When a single Mo adatom on Ru(0001) with In in a quarter of its top layer is calculated with DFT (PBEsol) (remark: the added element's arrangement is assumed), the shortest distance to an Ru atom at the most stable adsorption site is 2.33 Å, the vertical adatom height in the most favourable adsorption site, referenced to the clean surface's outermost atom is 1.00 Å, the Bader charge at the most stable site is 0.40 e and the absolute Hirshfeld spin moment of the adatom at its most stable site is 0.00 μB.